We ran r2SCAN meta-GGA on 15R-SiC (No. 160) (+1.5% shear strain between [11-20] and [1-100]) and found that its electron band mass is 0.35 m_0. Experimentally, unstrained SiC (15R, R3m) has an electron mass of 1 m_e. When Li2CdIn (No. 225) is calculated with SevenNet-0 (machine-learned potential), the B_0 is 28 GPa. We ran TASK on NaBaVF6 (P312) (-1% biaxial strain in the (0001) plane) and found that its net magnetic moment μ is 0.22 Bohr magnetons per atom. We ran SevenNet-0 (machine-learned potential) on Ni4CuAl3 (Pmmm) and found that its G_VRH is 45.60 GPa, its Young's modulus (Voigt–Reuss–Hill average) is 125.3 GPa, its VRH Poisson's ratio is 0.374, its aggregate compressional wave velocity V_P is 5.839 km/s, its shear sound speed (polycrystalline) is 2.618 km/s and its elastic Debye temperature θ_D is 385.8 K.